Σ11 (441)/(-2-25)[1-10] asymmetric tilt grain boundary in bcc Ta | PBEsol (remark: the same calculation in r2SCAN missed its lab check; may depend on the cell's size) | σGB (grain boundary energy) 1.504 J/m2
Σ3 [1-10] asymmetric tilt grain boundary joining (11-1) and (-1-15) grain faces in CsCl-type NiAl | r2SCAN (remark: not checked against measurements) | grain boundary formation energy 0.619 J/m2 | interface excess volume per area 0.17 angstrom
asymmetric 61.9° grain boundary (1 -5 5)/(-7 -1 1) (Σ17) in bcc Mo | r2SCAN (remark: not checked against measurements) | grain boundary formation energy 1.98 J/m2
the (43-71) twin boundary in WC-type TaN | PBEsol (remark: not checked against measurements; a lower structure may exist) | σGB (grain boundary energy) 2.900 J/m2
the Σ11 (332)[1-10] symmetric tilt grain boundary in fcc Ir | PBEsol (remark: the same calculation in r2SCAN missed its lab check) | σGB (grain boundary energy) 1.554 J/m2
asymmetric 48.9° grain boundary (1 -4 0)/(-10 -2 7) (Σ51) in fluorite CoSi2 | r2SCAN (remark: not checked against measurements) | grain boundary formation energy 1.48 J/m2
Σ5 (430)/(100)[001] asymmetric tilt grain boundary in bcc W | RPBE (remark: the same calculation in r2SCAN missed its lab check) | σGB (grain boundary energy) 2.519 J/m2
(31-44) twin interface in Zr (hcp) | RPBE (remark: the same calculation in r2SCAN missed its lab check; a lower structure may exist; may depend on the cell's size; the boundary is a wide layer) | σGB (grain boundary energy) 0.668 J/m2